[r²SCAN+rVV10] InSb3S6 (P21/m), (001) slab, S termination above Sb and S, from the bulk band edges: ionization potential (IP) = 5.81 eV
[r²SCAN] YF3 (Pnma), Br_i diffusion, orthorhombic, q = +1: Em along [0 1 0] = 1.04 eV, migration barrier ΔEm in all three dimensions (upper limit) = 1.40 eV
[r²SCAN with HSE06 band edges] Ag2HgSiS4 (Pmn21): p-type Fermi-level pinning energy relative to the valence band maximum = 0.24 eV, n-type doping limit below the CBM = 0.57 eV
[r²SCAN] Ti3AlC2 MAX phase: volume per atom = 12.7 Å³ per atom
[HSE] monoclinic HfO2, tungsten incorporated on the hafnium sublattice paired with magnesium incorporated on the hafnium sublattice (remark: the host may rearrange around Mg_Hf–W_Hf(+2); the host may rearrange around Mg_Hf(+2)): complex binding energy (energy cost of separating the pair) for Fermi level at the host's own trapped hole's level = -0.23 eV
[r²SCAN] PdSn3 (Cmce), neutral Sn vacancy, site 8f at 0 0.16 0.34, Sn-rich: ΔEf = 0.48 eV
[r²SCAN] ZnTaO3 (P-1), (102) surface, ending in O over O and Zn: isotropic part of the surface stress tensor (positive for tension) = 2.3 N/m
[r²SCAN+rVV10 with HSE06 band edges] Zn5Te4S (Imm2), S vacancy: transition level (0/+2) above Ev = 0.57 eV, transition level (0/+2) below Ec = 1.40 eV
[r²SCAN] CoAl6 (Cmcm), (110) slab, Al termination above 2 Al: change in distance of the outermost Al atoms from the slab midplane on relaxation = -0.17 angstrom
[r²SCAN] MnFeCuGe2 (Pmma), (001) surface, ending in half a plane of Cu over Fe: isotropic part of the surface stress tensor (positive for tension) = -0.3 N/m
[r²SCAN with HSE06 band edges] spinel Sn3N4 (Fd-3m), Sn vacancy, site 16d at 0.5 0.5 0.5 (remark: further charges may be stable): ZPL position for electron capture by a center of charge +3 = 1.01 eV, lattice reorganization energy λ (e⁻ capture, initial q = +3) = 0.54 eV, average phonon energy for electron capture in charge state +3 = 42 meV, lower bound on the electron–phonon coupling strength (Huang–Rhys S) for electron capture at defect charge +3 = 13.0, classical electron capture barrier ΔEb (initial charge +3) = 0.10 eV, photoluminescence peak energy for radiative recombination of a conduction-band electron with the defect in charge state +3 = 0.47 eV
[r²SCAN with HSE06 band edges] HP2-SiS2, manganese incorporated on the silicon sublattice, 4e site (0.2, 0.13, 0.66) (remark: further charges may be stable): unpaired electron number in the q = +1 state = 2, unpaired electron number in the q = 0 state = 3, unpaired electron number in the q = -1 state = 4, unpaired electron number in the q = -2 state = 5